The band of the Hf-O stretch of OH bonded to Hf (one mode per cell) at the reacting site before the step O-H* + SiCl4 → O-SiCl3* + HCl on hydroxylated monoclinic HfO2(-111), with 2.3 terminal OH and 2.3 bridging OH per nm² (1.3 nm² cell) was studied in rev-vdW-DF2 (remark: such values missed their lab check in r2SCAN+rVV10; less sure, as it couples to atoms that were held), where its harmonic frequency ω equals 517 cm^-1.
The band of the bend of OH bonded to Si (mixed with the Si-O stretch of OH bonded to Si; motion of the slab's own bonds; the 3rd highest in wavenumber of 3 such; one mode per cell) at the reacting site after the step O-H* + SiPh(OMe)3 → O-SiPh(OMe)2* + MeOH on α-cristobalite SiO2(101) surface with 4.9 single silanol groups per nm² (simulation cell of 1.6 nm²) was studied in rev-vdW-DF2 (remark: such values missed their lab check in r2SCAN+rVV10; the product may have lower forms), where its harmonic frequency ω equals 872 cm^-1.